Calculated properties

two-HF pathway for Ge–Si cleavage in the GeH2(SiH3)-SiH3 model of SiGe in aqueous solution, explicit solvation by 3 extra waters, 1 molar etchant in preassociated form, direct channel, not via an adduct; LC-ωPBE-D3(BJ)/SMD//B3LYP-D4 (remark: this method missed its lab check; ωB97M-V's barriers for Ge and SiGe are far above those from measured etch rates); largest free energy barrier at 25 °C measured from the reactants or any preceding minimum 188.5 kJ/mol; log10 of the reaction rate per bond in 1/s from the Eyring equation at 25 °C with the preassociated etchant complex at 1 M -20.2